{"compound": "O_i near the m-HfO2(001)/a-SiO2 interface", "system": "0.1 Å from interface 2 in a-SiO2, bonded to 2 Si for q = 0 and to 2 Si for q = -2", "method": "HISS", "remark": "one site in one model; includes a wider rearrangement of the stack; the defect moves or rebonds away from this site; its depth differs with its charge; the same calculation in HSE06 missed its lab check", "trap level E_t(0/-2) above E_V of monoclinic HfO2 [eV]": 1.75}